Calculated properties

[hybrid DFT (HSE06)] ScHfIr2 [P4/mmm], (110) surface, 8.8 Å film (remark: doubtful): average DOS within approximately ±0.2 eV of the Fermi level = 0.476 states/eV per atom